First-principles data

S at the Σ5 symmetric tilt GB in bcc Mo with boundary plane (310) and tilt axis [001], interstitial solute, 1.27×10¹⁴ atoms/cm² | r2SCAN + Landauer transport (remark: this method missed its lab check on pure metals' clean boundaries; may not be converged) | specific resistance added to the clean boundary's: 0.113 fΩ m² | specific resistance: 0.781 fΩ m² | mean electron reflection probability: 48.9 % | Landauer conductance per area: 0.6264 ×10¹⁵ S/m²
Cl at the asymmetric 52.2° grain boundary (3 -4 0)/(2 -11 10) (Σ75) in fcc Cu, lowest arrangement found, 4.17 solute atoms per nm² | LAK + Landauer transport (remark: the same calculation in r2SCAN missed its lab check on pure metals' clean boundaries; the solute changed the boundary's structure) | specific resistance added to the clean boundary's: 0.63 fΩ m² | specific resistance: 0.832 fΩ m² | mean electron reflection probability: 49.2 % | Landauer conductance per area: 0.5921 ×10¹⁵ S/m²
interstitial C at the asymmetric 53° grain boundary (12 -10 -2 3)/(-4 -6 10 13) in hcp Ru, site ranked 64 of 123 from the most stable by a learned potential, 0.77 solute atoms per nm² | PBEsol + Landauer transport (remark: the same calculation in r2SCAN missed its lab check on pure metals' clean boundaries) | specific resistance added to the clean boundary's: 0.020 fΩ m² | specific resistance: 0.807 fΩ m² | mean electron reflection probability (incident from the (12 -10 -2 3) grain): 52.5 % | mean electron reflection probability (incident from the (-4 -6 10 13) grain): 59.6 % | Landauer conductance per area: 0.6941 ×10¹⁵ S/m²